Compound; Space group; System; Method; Remark; Result
Hf₂Mg₃; R-3m; -; MS0; -; density of states within about 0.2 eV of the Fermi energy 0.516 states/eV per atom
2H-NbTe₂; -; -; HSE06+D3(BJ); -; density of states within about 0.2 eV of the Fermi energy 0.756 states/eV per atom
BaPt4Si4; I4/m; (100) surface, 16.9 Å film; r2SCAN+SOC; doubtful; density of states within about 0.2 eV of the Fermi energy 0.281 states/eV per atom
ZnRh₃Hf₄; I4/mmm; -; PBEsol; -; "density of states within about 0.2 eV of the Fermi energy 0.724 states/eV per atom; Hill shear modulus 43.85 GPa; isotropic Young's modulus in the Voigt–Reuss–Hill (VRH) scheme 120.2 GPa; elastic constant C11 230.7 GPa; elastic constant C12 115.2 GPa; elastic constant C13 129.1 GPa"